At the ωB97M-V/SMD//B3LYP-D4 level, the aqueous reaction H2O + Si(OH)2(NHSiH3)2 → SiH3(NH2) + Si(OH)3(NHSiH3) (undissociated molecules at 1 mol/L in pure water, no explicit solvent) (remark: checked against only a few measurements) shows a ΔG at 25 °C of -35.9 kJ/mol and an electronic reaction energy of -22.2 kJ/mol.

At the LC-ωPBE-D3(BJ)/SMD//B3LYP-D4 level, the aqueous reaction H3PO4 + Si(OH)2(CH2Cl)(OSiH3) → Si(OH)2(CH2Cl)(OP(O)(OH)2) + SiH3(OH) (undissociated molecules at 1 mol/L in pure water, no explicit solvent) (remark: checked against only a few measurements) shows a ΔG at 25 °C of 10.7 kJ/mol.

According to ωB97M-V/C-PCM//B3LYP-D4, Br2 + SiH2(SiH3)2 → HBr + SiHBr(SiH3)2 (in water) (undissociated molecules at 1 mol/L in pure water, no explicit solvent) (remark: checked against only a few measurements) has a ΔG at 25 °C of -189.5 kJ/mol.

At the ωB97M-V/C-PCM//B3LYP-D4 level, HCl + Si(OH)2(SiH3)2 → SiCl(OH)2(SiH3) + SiH4 (in water) (undissociated molecules at 1 mol/L in pure water, no explicit solvent) (remark: checked against only a few measurements) shows a ΔG at 25 °C of -122.8 kJ/mol.